DFT results

When *CCHCHCCHO → *CHCCHCHC + *O over Rh(211) is calculated with rev-vdW-DF2, the stretched C-O bond length in the TS geometry (bond breaking) is 1.95 Å, the ν‡ (magnitude of the imaginary frequency, fixed slab) is 440 cm-1, the Q_ads^TS (Bader, net) is -1.15 e and the ZPE(TS) − ZPE(reactant state) is -0.06 eV. When *CH₃CO → *CH₃C + *O over Cu(111) is calculated with rev-vdW-DF2, the stretched C-O bond length in the TS geometry (bond breaking) is 2.00 Å, the ν‡ (magnitude of the imaginary frequency, fixed slab) is 377 cm-1, the Q_ads^TS (Bader, net) is -1.05 e and the ZPE(TS) − ZPE(reactant state) is -0.06 eV. When the reaction dmap* → CH3CHCH2N(CH3)CH3* + O* on Ni/Si-terminated NiSi(111) (dmap: 1-dimethylamino-2-propoxide) is calculated with rev-vdW-DF2 (remark: further bonds break past the saddle), the stretched C-O bond length in the TS geometry (bond breaking) is 2.09 Å, the ν‡ (magnitude of the imaginary frequency, fixed slab) is 279 cm-1, the Q_ads^TS (Bader, net) is -1.30 e and the ZPE(TS) − ZPE(reactant state) is -0.15 eV. We ran rev-vdW-DF2 on the transfer of one O atom from adsorbed CH₃C(O)₂CHC(CH₃)O to the Co(0001) surface to leave adsorbed acetylacetonate (acac: acetylacetonate) and found that its stretched C-O bond length in the TS geometry (bond breaking) is 1.76 Å, its ν‡ (magnitude of the imaginary frequency, fixed slab) is 318 cm-1, its Q_ads^TS (Bader, net) is -1.80 e and its ZPE(TS) − ZPE(reactant state) is -0.02 eV. When the surface reaction CH₃C(CH₃)O(ads) → CH₃CCH₃(ads) + O(ads) on C49-TiSi₂(021) with Si termination (lattice parameters a < c < b) is calculated with rev-vdW-DF2, the stretched C-O bond length in the TS geometry (bond breaking) is 2.04 Å, the ν‡ (magnitude of the imaginary frequency, fixed slab) is 128 cm-1, the Q_ads^TS (Bader, net) is -1.49 e and the ZPE(TS) − ZPE(reactant state) is -0.09 eV. When the surface reaction CH₃O* → CH₃* + O* on the Si-terminated MnP-type RhSi(011) surface (axes b < a < c) is calculated with rev-vdW-DF2, the stretched C-O bond length in the TS geometry (bond breaking) is 2.10 Å, the ν‡ (magnitude of the imaginary frequency, fixed slab) is 507 cm-1, the Q_ads^TS (Bader, net) is -1.08 e and the ZPE(TS) − ZPE(reactant state) is -0.11 eV. When the dissociation of adsorbed HCHO into adsorbed CH₂ and O on the Al/Ni-terminated NiAl(110) surface is calculated with rev-vdW-DF2, the stretched C-O bond length in the TS geometry (bond breaking) is 2.08 Å, the ν‡ (magnitude of the imaginary frequency, fixed slab) is 322 cm-1, the Q_ads^TS (Bader, net) is -1.55 e and the ZPE(TS) − ZPE(reactant state) is -0.08 eV. When *CH₃O → *CH₃ + *O over Ni(111) is calculated with rev-vdW-DF2, the stretched C-O bond length in the TS geometry (bond breaking) is 1.88 Å, the ν‡ (magnitude of the imaginary frequency, fixed slab) is 503 cm-1, the Q_ads^TS (Bader, net) is -0.62 e and the ZPE(TS) − ZPE(reactant state) is -0.10 eV. When the surface reaction CO* → C* + O* over the Al-terminated (100) plane of RuAl is calculated with rev-vdW-DF2, the stretched C-O bond length in the TS geometry (bond breaking) is 2.13 Å, the ν‡ (magnitude of the imaginary frequency, fixed slab) is 213 cm-1, the Q_ads^TS (Bader, net) is -3.07 e and the ZPE(TS) − ZPE(reactant state) is -0.04 eV. We ran rev-vdW-DF2 on the reaction COH* → OH* + C* on Al/Co-terminated CoAl(110) and found that its stretched C-O bond length in the TS geometry (bond breaking) is 1.87 Å, its ν‡ (magnitude of the imaginary frequency, fixed slab) is 255 cm-1, its Q_ads^TS (Bader, net) is -1.37 e and its ZPE(TS) − ZPE(reactant state) is -0.05 eV. When *CHCO → *CHC + *O over Mo(111) is calculated with rev-vdW-DF2, the stretched C-O bond length in the TS geometry (bond breaking) is 1.88 Å, the ν‡ (magnitude of the imaginary frequency, fixed slab) is 471 cm-1, the Q_ads^TS (Bader, net) is -2.04 e and the ZPE(TS) − ZPE(reactant state) is -0.05 eV. When *CHCO → *CHC + *O over Ru(10-15) is calculated with rev-vdW-DF2, the stretched C-O bond length in the TS geometry (bond breaking) is 1.87 Å, the ν‡ (magnitude of the imaginary frequency, fixed slab) is 468 cm-1, the Q_ads^TS (Bader, net) is -1.31 e and the ZPE(TS) − ZPE(reactant state) is -0.05 eV. When HCO(ads) → CH(ads) + O(ads) on Si-terminated Mo₃Si(110) is calculated with rev-vdW-DF2, the stretched C-O bond length in the TS geometry (bond breaking) is 1.79 Å, the ν‡ (magnitude of the imaginary frequency, fixed slab) is 511 cm-1, the Q_ads^TS (Bader, net) is -1.80 e and the ZPE(TS) − ZPE(reactant state) is -0.04 eV. When CH₃OH* → CH₃* + OH* on Co/Si-terminated CoSi(100) is calculated with rev-vdW-DF2, the stretched C-O bond length in the TS geometry (bond breaking) is 2.10 Å, the ν‡ (magnitude of the imaginary frequency, fixed slab) is 388 cm-1, the Q_ads^TS (Bader, net) is -0.48 e and the ZPE(TS) − ZPE(reactant state) is -0.16 eV. We ran rev-vdW-DF2 on the reaction CO* → C* + O* on Al-terminated γ-TiAl(110) and found that its stretched C-O bond length in the TS geometry (bond breaking) is 1.74 Å, its ν‡ (magnitude of the imaginary frequency, fixed slab) is 430 cm-1, its Q_ads^TS (Bader, net) is -2.87 e and its ZPE(TS) − ZPE(reactant state) is -0.05 eV. When COOH* → CO* + OH* on N/Ti-terminated TiN(100) is calculated with rev-vdW-DF2 (remark: the saddle is mainly another motion than the bond's breaking), the stretched C-O bond length in the TS geometry (bond breaking) is 1.43 Å, the ν‡ (magnitude of the imaginary frequency, fixed slab) is 79 cm-1, the Q_ads^TS (Bader, net) is -0.72 e and the ZPE(TS) − ZPE(reactant state) is -0.03 eV.